Calculated properties

crystal, symmetry, theory, formation energy [eV per atom]
AuIrO₂, P6₃/mmc, r2SCAN, -0.44
Ta₂ZrAsP₂, Amm2, PET-MAD-S 1.6 (machine-learned potential), -1.05